[GGA-PBEsol] iron zirconium silicide (Fe2Zr3Si4), film, in (010) orientation,, about 8 Å thick, orientation given in the ordered crystal's axes, with cobalt in place of the outermost iron: density of states N(E) averaged over approximately E_F ± 0.2 eV = 0.761 states/eV per atom, spin polarisation of the electronic states near the Fermi level = -7.02 %, maximum atom-resolved spin moment = 0.454 Bohr magnetons
[DD-RSH-CAM] zinc telluride: calculated widest band gap in the vicinity of the Fermi level = 2.556 eV, calculated highest occupied to lowest unoccupied eigenvalue gap = 2.556 eV [measured: band gap 2.26 eV (bulk)]
[HSE] YHf2Ni9 (space group C2/m), neutral Hf-on-Ni antisite (site 3 of 3), 36-atom cell, from the pure elements (remark: doubtful: it includes the strain energy of another functional's geometry): E_form = 0.6 eV
[HSE] intermetallic MgSc2Fe(110) surface (space group No. 123), 8.8 Å thick layer: electron work function = 3.5 eV
[PBEsol+DMFT] Pd2Ni3GeSi3(010) surface (space group No. 38), 5.4 Å thick layer: maximum long-time d-shell magnetic moment in the paramagnetic phase = 0.098 Bohr magnetons, largest instantaneous d-shell moment m_inst = 0.987 Bohr magnetons, quasiparticle mass renormalization = 1.208
[revTPSS] intermetallic Mg3Zr4 (space group No. 176): density of states N(E) averaged over approximately E_F ± 0.4 eV = 0.882 states/eV per atom
[r²SCAN+rVV10] yttrium silicide (YSi3) (space group No. 139), Mn-for-Y substitution (17-fold site), 1-in-8 replacement: substitution energy = 2.8 eV
[HSE] francium thallium iodide (Fr2Tl3I5) (space group No. 12), (010) surface, 7.6 Å thick layer: mean nearest-neighbour (NN) spacing = 3.436 Å, film thickness (nucleus to nucleus) = 5.727 Å, shortest interatomic distance d_min = 3.205 Å
[optB88-vdW] intermetallic MgYSc(100) surface (space group No. 129), 8.4 Å thick layer (remark: doubtful: it includes the strain energy of another functional's geometry): surface formation energy = 1.2 J m-2
[r²SCAN] Nb6RhAu (space group Pm-3), neutral Au vacancy, 32-atom cell: mean outward NN displacement Δr around the defect = -0.048 Å, maximum host-atom displacement Δr_max = 0.051 Å
[r²SCAN+SOC] V3Mo5N8 (space group P-3m1), neutral Mo vacancy (site 2 of 3), 32-atom cell: density of states N(E) averaged over approximately E_F ± 0.4 eV = 0.455 states/eV per atom
[DFT-LDA] B2 NiAl (space group Pm-3m), Ir substituting for Al, 1 in 16: density of states N(E) averaged over approximately E_F ± 0.4 eV = 0.437 states/eV per atom
[HSEsol] intermetallic Pt5Pd3 (space group No. 123): calculated E_g = 0.0 eV
[optB88-vdW] Al4NP3(11-20) surface (space group No. 160), 9.2 Å thick layer: ionisation energy = 5.7 eV
[HSE] rubidium silver gallium fluoride (RbAgGaF6) (space group No. 5), (100) surface, 8.6 Å thick layer: density of states N(E) averaged over approximately E_F ± 0.2 eV = 0.537 states/eV per atom
[v2-sregTM] intermetallic IrNiCuAl3 (space group No. 99): density of states N(E) averaged over approximately E_F ± 0.4 eV = 0.259 states/eV per atom
[PET-OMat-S (machine-learned potential)] intermetallic TiRh2Sn (space group No. 139), Mn-for-Ti substitution, 1-in-8 replacement: substitution energy = 1.1 eV
[r²SCAN] ThCr2Si2-type BaRh2As2(101) surface, 3.8 Å thick layer: electron work function = 4.3 eV
[GGA-PBEsol] intermetallic Zr2TiZn3(101) surface (space group No. 123), 12.2 Å thick layer: electron work function = 4.0 eV
[HSE] SrCa3Rh (space group P-1), (001) surface, 7.0 Å film: calculated E_g = 0.0 eV
[HSE12s] sodium lanthanum titanium oxide (NaLaTiO4) (space group No. 129), (100) surface, 5.6 Å thick layer: electron affinity = 1.3 eV
[DFT-LDA] CaB2S4 (space group Cc), neutral B-on-S antisite (site 2 of 4), 42-atom cell, from the pure elements (remark: doubtful: it includes the strain energy of another functional's geometry): E_form = 3.5 eV
[PET-MAD-S 1.6 (machine-learned potential)] Sr2Pd4P3Sb (space group P-4m2), neutral Pd vacancy (site 3 of 3), 30-atom cell, from the pure elements: E_form = 0.8 eV
[GGA-PBEsol] intermetallic MnIr5(010) surface (space group No. 65), 17.0 Å thick layer: electron work function = 5.4 eV
[r²SCAN] scandium aluminum nitride (Sc3AlN4) (space group No. 59): volume per atom = 11 Å3/atom
[PET-OMat-S (machine-learned potential)] strontium palladium fluoride (SrPdF4) (space group No. 140), Pb-for-Sr substitution, 1-in-4 replacement: substitution energy = 4.6 eV
[HSE] cesium lanthanum iodide (Cs3LaI6) (space group No. 84), Rb-for-Cs substitution (next to 2 Cs and 8 I), 1-in-12 replacement: calculated widest band gap in the vicinity of the Fermi level = 4.352 eV, calculated highest occupied to lowest unoccupied eigenvalue gap = 4.352 eV
[WC] intermetallic SrPdAl3, film, in (100) orientation,, thickness ~13 Å, Sn replacing the outermost Al atoms: electron work function = 3.6 eV
[HSE] BaAu2GaGe (space group Cmme), In substituting for Ga, 1 in 6: density of states N(E) averaged over approximately E_F ± 0.4 eV = 0.414 states/eV per atom
[HSE] Al3PAs2(100) surface (space group No. 5), 5.9 Å thick layer: ionisation energy = 5.8 eV
[PET-OMAD-S (machine-learned potential)] CsIBr (space group No. 8): transverse wave speed c_T in a polycrystalline solid = 0.897 km/s, Debye temperature Θ_D from the average sound velocity = 81.76 K
[r²SCAN+D3(BJ)] ZrSnS3Se (space group No. 8), two-dimensional (2D) nanosheet, layer count 1: calculated E_g = 0.5 eV